Computed values

According to ωB97M-V//r2SCAN+rVV10, bis(ethylcyclopentadienyl)ruthenium adsorbed on a full inhibitor layer of butyl(dimethylamino)dimethylsilane (bound by SiMe2(nBu)(NMe2) + H* → SiC6H15* + C2H7N; 0.7 per nm²) on methyl-terminated amorphous SiO2 with residual OH (2.8 Si-CH3 and 1.4 OH per nm²), a model of SiOCH (1.45 nm² supercell) (remark: not checked against measurements; one patch of a glass that a learned potential made; the slab may have a lower form) has an energy of molecular adsorption, with negative values meaning bound of -0.79 eV.